Computed values

Q: What does DFT (r2SCAN) give for a Zn atom (bonded to 4 O; 3.02 Å from the defect) at interstitial H (charge +1; as a hydroxyl; nearest metals In at 2.8 Å, Zn at 2.9 Å, In at 3.0 Å, Zn at 3.0 Å and In at 3.1 Å) in amorphous InGaZnO4 of low density (5.24 g/cm³) (remark: not checked against measurements; a learned potential made the glass; includes a lasting rearrangement of the glass; without the cell's charged background, about 0.2 eV higher per unit of positive charge; with the core hole its sign may differ)?
A: The initial-state Zn 1s binding-energy shift (relative to its element's mean in the defect-free film) is -0.09 eV and the initial-state Zn 1s binding-energy shift (relative to the same atom without the defect) is 0.29 eV.